Computed values

compound  symmetry  system  method  remark  ¹⁷O quadrupole coupling constant [MHz]  net unpaired spin inside the atomic Voronoi polyhedron [electrons]
monoclinic HfO₂  #14  Ti_Hf-F_O associate, charge 0, spin 1/2, on the O site with 3 Hf at a mean 2.08 Å, about C1 symmetry, nucleus: O with 1 Ti at 2.10 Å and 3 Hf at 2.13 to 2.23 Å, 2.1 Å from the atom with the most spin  r²SCAN on HSE06 geometries  -  -1.05  0.016
monoclinic ZrO₂  -  W_Zr center, charge +1, spin 1/2, about C1 symmetry, nucleus: O with 1 W at 2.02 Å and 2 Zr at 2.10 Å, 2.02 Å from the atom with the most spin  r²SCAN on HSE06 geometries  -  -2.40  0.022
alpha-Al₂O₃  -  Va_Al-Ga_Al associate, charge 0, spin 3/2, about C1 symmetry, nucleus: O with 3 Al at 1.87 to 1.94 Å, 3.23 Å from the atom with the most spin  r²SCAN on HSE06 geometries  a state with opposed spins is lower; the ground state is unsure  -11.4  0.702
HfSiO₄  #141  N_O-F_O associate, charge -1, spin 1/2, about Cs symmetry, nucleus: O with 1 Si at 1.64 Å and 2 Hf at 2.07 to 2.34 Å, 2.88 Å from the atom with the most spin, mean of 2 alike  r²SCAN on HSE06 geometries  this charge is never the stable one  -2.75  0.066